Simulation summary

* Ba$_{2}$FeWO$_{6}$ (No. 166), point defect V$_{Ba}^{0}$, Ba-rich growth conditions, 6c site at fractional coordinates (0, 0, 0.13): r²SCAN+U ΔE$_{f}$ 5.49 eV
* LaPd$_{5}$ (No. 191), point defect V$_{La}^{0}$, La-rich conditions: r²SCAN ΔE$_{f}$ 5.99 eV
* VPd6Cu (P4/mmm), neutral V vacancy, V-rich: r²SCAN ΔE$_{f}$ 2.56 eV
* Al$_{4}$CO$_{4}$ (No. 36), point defect V$_{Al}^{0}$, Wyck. 8b, frac. coords. 0.23 0.34 0.79, Al-rich environment: r²SCAN ΔE$_{f}$ 9.77 eV
* Cu$_{2}$Nb$_{8}$O$_{21}$ (No. 12), point defect V$_{Cu}^{0}$, Cu-rich conditions: r²SCAN ΔE$_{f}$ -0.74 eV
* WO(P$_{2}$O$_{7}$) (No. 12), point defect V$_{P}^{0}$, 4i site at (0.34, 0, 0.95), P-rich conditions: r²SCAN+rVV10 ΔE$_{f}$ 11.56 eV
* V$_{3}$Sn (No. 223), point defect v$_{V}^{0}$, V-rich conditions: r²SCAN ΔE$_{f}$ 1.87 eV
* shannonite (Pb$_{2}$O(CO$_{3}$)), point defect V$_{Pb}^{0}$, 4a site (0.05, 0.24, 0.65), Pb-rich conditions: r²SCAN ΔE$_{f}$ 4.51 eV